Simulation summary

Formula	Case	Functional	Remark	Isotropic ²⁷Al hyperfine coupling a [MHz]	Axial ²⁷Al hyperfine coupling b (A∥ = a + 2b) [MHz]
w-aluminum nitride	Hf–H complex (Hf(Al)–H(i)), charge +1, spin 1/2, about Cs symmetry, nucleus: Al with 4 N at 1.88 to 1.90 Å, 4.06 Å from the atom with the most spin	PBEsol on HSE06 geometries	this charge is never the stable one; the isotropic part lacks core polarization	22.7	2.29